Computed values

crystal & space group & functional & result \\
\hline
hexagonal HoH3O3 & P6_3/m, No. 176 & HSE03 & calculated largest spacing between adjacent energy levels near the Fermi level 5.042 eV; calculated energy separation between the highest filled and lowest empty states 5.042 eV; maximum local spin moment 3.943 μB \\
ScInGe2O7 & C2 & SOGGA & calculated largest spacing between adjacent energy levels near the Fermi level 2.953 eV; calculated energy separation between the highest filled and lowest empty states 2.953 eV \\